With r²SCAN, we obtain for V2MoCr8 [C2/m] a N_3d(E_F) of V in states/(eV·V atom) of 0.97, a N_4d(E_F) of Mo in states/(eV·Mo atom) of 0.24 and a N_3d(E_F) of Cr in states/(eV·Cr atom) of 0.26.
With r2SCAN+rVV10, we obtain for C7H6Cl3NO [No. 19] a minimum carbon–hydrogen bond distance d_min of 1.08 Å, a minimum carbon–oxygen bond distance d_min of 1.22 Å, a minimum carbon–nitrogen bond distance d_min of 1.34 Å, a shortest C–C distance of 1.39 Å and a minimum carbon–chlorine bond distance d_min of 1.76 Å.
Calculations on Ba8RhPt3 [R-3m] with r2SCAN+rVV10 yield an occupation n_5p per Ba atom of 6.0, a barium 5p band centre (filled states only, Fermi level at zero) of -13.97 eV, an occupation n_4d per Rh atom of 9.1, a rhodium 4d band centre (filled states only, Fermi level at zero) of -1.60 eV, an occupation n_5d per Pt atom of 9.5 and a platinum 5d band centre (filled states only, Fermi level at zero) of -2.89 eV.
With r2SCAN with spin–orbit coupling, we obtain for V2AuN [No. 166] an orbital moment μ_L of V for spins parallel to the c axis of -0.009 Bohr magnetons, an orbital moment μ_L of Au for spins parallel to the c axis of 0.024 Bohr magnetons, a V orbital moment for magnetization along the a axis of -0.006 Bohr magnetons and an Au orbital moment for magnetization along the a axis of 0.013 Bohr magnetons.
With r²SCAN, we obtain for ZrNb2B4 [No. 71] (remark: metallic, and in good metals electrons carry most of the heat) a ratio of bulk modulus to shear modulus of 1.20, a longitudinal speed of sound of 8.91 km s⁻¹, a shear wave velocity of 5.60 km s⁻¹, an average speed of sound of 6.16 km s⁻¹, a Debye characteristic temperature of 827 K and a κ_L,min of 2.3 W/m·K.
With r2SCAN+U+rVV10, we obtain for MnInBr2Cl [No. 11] an electron effective mass m* of 1.10 mₑ.
With HSE, we obtain for quadruple perovskite CaCu3Fe4O12 [Im-3] a largest unsigned sphere-projected magnetic moment among iron sites of 3.93 Bohr magnetons and a largest unsigned sphere-projected magnetic moment among oxygen sites of 0.12 Bohr magnetons.
With r²SCAN, we obtain for Sr2Ir3AgSn4 [P-4m2] a mean Bader basin volume V_Bader of Sr of 19.0 Å^3, a mean Bader basin volume V_Bader of Ir of 27.9 Å^3, a mean Bader basin volume V_Bader of Ag of 21.4 Å^3 and a mean Bader basin volume V_Bader of Sn of 21.6 Å^3.